First-principles data

Compound  Symmetry  Theory  DOS at the Fermi level [per eV per atom]
SrCa2Al2Ge2  Immm, no. 71  r2SCAN  0.25
La8CoRh2Au  P2/m, no. 10  r2SCAN  0.78
Ta4VSi3  I4/mcm, no. 140  r2SCAN  0.42
KCeVS4  P21/m, no. 11  r²SCAN+rVV10  0.32
Ba4Sr3Ca4  C2/m, no. 12  r2SCAN  0.96
Pr7Ni2Si5  Pnma, no. 62  r2SCAN  0.65
Cu5In  C2/m, no. 12  r2SCAN  0.29
ordered Zr0.5Ti0.5N  I41/amd, no. 141  r2SCAN  0.41